Simulation summary

## tetragonal BaCoZn2Ga in P4/mmm, No. 123
r²SCAN results
CIE L*: 76
a* coordinate in CIELAB color space: -1
CIE 1976 b* coordinate: -1
chroma (C*ab): 1